| formula | space group | method | result | measured |
|---|---|---|---|---|
| orthorhombic NbPO4 | Cmcm | r2SCAN meta-GGA | density 4.61 g/cm³; energy above competing phases 180 meV/atom; cohesive energy 5.94 eV/atom | - |
| RbHgScF6 | Pmmm | HSE06 hybrid DFT | computed least direct gap 5.19 eV | - |
| monoclinic Pd3Pb2S2 | C2/c | r2SCAN meta-GGA | density 9.08 g/cm³; cohesive energy 3.89 eV/atom; states at Fermi level 0.313 per eV per atom | Pd3Pb2S2 (laflammeite, monoclinic): density = 9.41 g/cm³ (natural mineral, calculated from X-ray cell) |
| rhombohedral NbW8Mn | R3m | r2SCAN meta-GGA | volume 16 Å³ per atom | - |